Simulation summary

1. tetragonal palladium indium arsenide Pd5InAs [P4/mmm], +3% (001) biaxial strain: PBEsol density of states within about 0.2 eV of the Fermi level 0.202 states/eV per atom, energy relative to the unstrained cell 19.24 meV/atom, mean in-plane stress, positive in tension 6.110 GPa
2. tetragonal zirconium nickel silicide ZrNiSi2 [P4/mmm]: PBEsol density of states within about 0.2 eV of the Fermi level 0.473 states/eV per atom
3. cubic YAu2Tl intermetallic [Fm-3m]: r2SCAN density of states within about 0.2 eV of the Fermi level 0.425 states/eV per atom, mean Fermi velocity 8.901 10⁵ m/s
4. WMoO2S2 [P-6m2], +2% biaxial strain in the (0001) plane: PBE density of states within about 0.2 eV of the Fermi level 0.139 states/eV per atom